{"compound": "Si vacancy near the SiO2/4H-SiC interface, with SiO2 on both polar faces", "system": "site bound to 4 C in 4H-SiC, 1.3 Å from interface 2, where its (000-1) carbon face meets SiO2", "method": "DFT-HSE06", "remark": "one site in one model; a metastable level; the defect moves or rebonds away from this site; this method missed its lab check", "transition level above valence band of amorphous SiO2 (0/-1) [eV]": 4.85, "transition level below conduction band of amorphous SiO2 (0/-1) [eV]": 2.63}